Calculated properties

| Compound | Symmetry | System | Theory | Remark | Result |
|---|---|---|---|---|---|
| WMoS4 | Pmma | at 2 GPa | r²SCAN+rVV10 | - | hole mass (harmonic mean over directions) 0.646 m_e |
| β-K2SO4-type Ba2SiO4 | - | pressurized to 6 GPa | r²SCAN+D3(BJ) | - | hole mass (harmonic mean over directions) 1.920 m_e |
| La2ScAlO6 | I4/m | +1% biaxial strain in the (001) plane | PBE | doubtful | hole mass (harmonic mean over directions) 1.026 m_e |
| RbNaPb2Cl6 | P4/mmm, No. 123 | pressurized to 3 GPa | PBE+D3 | - | hole mass (harmonic mean over directions) 0.202 m_e |
| ordered Ge0.25Si0.75 | R3m, No. 160 | uniaxial strain ∥ [0001]: +1.2% | PBEsol | - | hole mass (harmonic mean over directions) 0.196 m_e; energy relative to the unstrained cell 1.506 meV/atom; uniaxial stress, positive in tension 1.998 GPa |
| MgInAlO4 | R3m | - | PBEsol | - | hole mass (harmonic mean over directions) 2.563 m_e |
| Sc2InGaSe6 | R3, No. 146 | ε_biax = -1% in the (0001) plane | PBEsol | doubtful: the gap is so narrow that the bands may be inverted | hole mass (harmonic mean over directions) 0.467 m_e |
| ScAl3N4 | Cm | - | PBEsol | - | hole mass (harmonic mean over directions) 2.763 m_e |
| LiScIr4O8 | F-43m, No. 216 | - | PBE | doubtful | hole mass (harmonic mean over directions) 7.090 m_e |
| ordered Ga0.75Al0.25P | R3m, No. 160 | - | PBE | - | hole mass (harmonic mean over directions) 0.255 m_e |
| ZnAl6SiN8 | Pm, No. 6 | - | PBEsol | - | hole mass (harmonic mean over directions) 1.123 m_e |
| ordered Ge0.5Si0.5O2 | Pc, No. 7 | uniaxial strain ∥ [010]: +0.5% | PBEsol | - | hole mass (harmonic mean over directions) 2.659 m_e; energy relative to the unstrained cell 0.025 meV/atom; uniaxial stress, positive in tension 0.201 GPa |
| SrPbSn2O6 | I-42m | - | PBEsol | - | hole mass (harmonic mean over directions) 1.348 m_e |
| marcasite-type RuP2 | - | - | r2SCAN | doubtful | hole mass (harmonic mean over directions) 0.327 m_e |
| In5GaSe6 | - | 2D sheet, under an in-plane biaxial strain of -0.75% | PBEsol | - | hole mass (harmonic mean over directions) 3.157 m_e; energy relative to the unstrained cell 0.957 meV/atom; mean in-plane stress, positive in tension -0.567 N/m |
| B2NP | R3m, No. 160 | - | r2SCAN | - | hole mass (harmonic mean over directions) 0.286 m_e |
| KLaHf2O6 | Amm2, No. 38 | - | PBEsol | - | hole mass (harmonic mean over directions) 1.311 m_e |
| Pb3ZrTi2O9 | Pm, No. 6 | - | PBEsol | doubtful | hole mass (harmonic mean over directions) 0.512 m_e |
| ZnHfO3 | R3c, No. 161 | ε_biax = -2% in the (11-20) plane | PBE | - | hole mass (harmonic mean over directions) 3.106 m_e; energy relative to the unstrained cell 8.750 meV/atom; mean in-plane stress, positive in tension -5.797 GPa |
| InGa2AlO6 | R3, No. 146 | +3.38% [0001]/[11-20] shear strain | PBEsol | doubtful | hole mass (harmonic mean over directions) 2.156 m_e |
| SnSi2O6 | C222, No. 21 | lattice fixed to that of GeSi2O6 | r2SCAN | doubtful | hole mass (harmonic mean over directions) 2.052 m_e |
| Cd4P6ICl | C2, No. 5 | ε_biax = +0.8% in the (010) plane | GLLB-SC | - | hole mass (harmonic mean over directions) 0.569 m_e |
| ordered Hf0.25Zr0.75O2 | P-4m2, No. 115 | (001) in-plane biaxial strain of +1.6%, no out-of-plane cell relaxation | PBE | doubtful | hole mass (harmonic mean over directions) 1.464 m_e |
| Sr2BiTaO6 | Pmm2, No. 25 | pressurized to 4 GPa | r2SCAN | doubtful | hole mass (harmonic mean over directions) 1.122 m_e |